Calculated properties

orthorhombic Gd5Ni6In11 [No. 65] by PBE+U -> net magnetization 1.64 μB/atom
trigonal CdZnO2 [No. 156], (0001)-plane biaxial strain: -1% by LDA -> energy difference ΔE with respect to the unstrained lattice 1.215 meV per atom, mean in-plane normal stress in the tension-positive convention -1.454 GPa